Ga substituting for Zn in Ti5PtZn2 (C2/m) (1 in 8) was studied in PBEsol, where its substitution energy E_sub equals -0.67 eV.
Within r²SCAN, a thin film exposing the (100) face of Fe5Pt5Pd2 (slab thickness of about 12 Å, surface indexed in the ordered cell) is found to have a DOS within ~0.2 eV of EF of 0.655 states/eV per atom, a spin polarization near EF of -42.83 % and a maximum atom-resolved spin moment of 3.426 Bohr magnetons.
Within r2SCAN+rVV10, a Mn substitutional on Nb (Mn_{Nb}) in fergusonite LuNbO4 (12.5% Mn doping) is found to have a total spin moment ms of the cell of 2 Bohr magnetons and a maximum atom-resolved spin moment of 1.623 Bohr magnetons.
Within rVV10, a Sb substitutional on Mo (Sb_{Mo}) in MoVS2Se2 (No. 187) (site fraction 1/4) is found to have a lattice parameter a of 3.371 Å, a c lattice constant of 12.37 Å, an average distance from the dopant site to its 6 nearest neighbors of 2.724 Å and a change in average atomic volume of 3.875 %.
Within r²SCAN, a neutral Sc-on-Ni antisite in ScNi2Au (P4/mmm) (32-atom cell) (remark: doubtful) is found to have a DOS within ~0.4 eV of EF of 0.339 states/eV per atom.
Within r²SCAN, a Pt substitutional on Au (Pt_{Au}) in AuNiSb (No. 216) (site fraction 1/8) is found to have a substitution energy E_sub of -0.32 eV.
Within r²SCAN, the Ta2CN(110) surface (No. 36) (4.1-Å-thick slab) is found to have a work function of 3.04 eV.
Within HISS, the (11-20) surface of KMg2Cd2As3 (R-3m) (6.6 Å film) is found to have an IP of 5.02 eV.
A neutral Sn interstitial in HfSn3S6Se2 (P3m1) (36-atom cell) was studied in LDA, where its maximum atom-resolved spin moment equals 0.000 Bohr magnetons.
Within r²SCAN, the Ba5Ca(10-10) surface (No. 189) (19.1-Å-thick slab) (remark: doubtful: the cells may differ in a second way, such as a distortion that only some of them made, so their differences needn't come from the stated change) is found to have a DOS within ~0.2 eV of EF of 1.631 states/eV per atom.
Within OFR2, Ba3TiAl2O9 (No. 164) (remark: doubtful: the average over energy may be far from the value at the Fermi level itself, and can even change the other way) is found to have a DOS within ~0.4 eV of EF of 0.717 states/eV per atom.
The neutral Pt vacancy (V_{Pt}) in W3Ru3Pt2 (No. 47) (32-atom supercell, referenced to the pure elements) was studied in r²SCAN, where its formation energy E_f equals 3.97 eV.
Within v2-sregTM, the MgCdZnTe3(100) surface (No. 44) (8.9-Å-thick slab) is found to have an IP of 5.57 eV.
the CoNiAs(10-10) surface (No. 189) (20.8-Å-thick slab) was studied in AM05 (remark: doubtful: it includes the strain energy of another functional's geometry), where its surface energy equals 1.74 J m⁻².
The (100) surface of TiPd5Cu2 (I4/mmm) (5.9 Å film) was studied in PBEsol, where its surface energy equals 2.03 J m⁻².
Al3B3N3SbP2 (No. 157) was studied in r2SCAN+SOC (remark: doubtful: it includes the strain energy of another functional's geometry), where its E_form equals -0.69 eV atom⁻¹.